Calculated properties

Q: What does HSE give for Rb2MnHgCl6 (space group Fm-3m) (remark: not the ground state)?
A: The cell volume per atom is 28.0 Å³/atom.